| Formula | Case | Method | Remark | Result |
|---|---|---|---|---|
| Mg-doped Σ9 (114)[11̄0] symmetric tilt grain boundary in fcc Ir | substituting for Ir, 3.19 solute atoms per nm² | DFT (r2SCAN) | a lower structure may exist | minimum Mg-Mg distance 2.72 Å; minimum Mg-Ir distance 2.77 Å; Bader charge on the magnesium solute 1.63 e; grain boundary expansion relative to the clean boundary, measured along the boundary normal -0.04 Å |
| Mg-decorated Σ19 (331)[11̄0] symmetric tilt GB in face-centred cubic Cu | substituting for Cu, 3.59 solute atoms per nm² | DFT (r2SCAN) | - | minimum Mg-Mg distance 2.53 Å; minimum Mg-Cu distance 2.72 Å; Bader charge on the magnesium solute 1.53 e; grain boundary expansion relative to the clean boundary, measured along the boundary normal 0.14 Å |